Calculated properties

formula  functional  remark  reaction energy with each species adsorbed separately [eV]
CH3C(CH3)C(CH3)CH3(a) → CH3C(CH2)C(CH3)CH3(a) + H(a) on the Ru(10-15) facet  rev-vdW-DF2  not checked against measurements  -0.59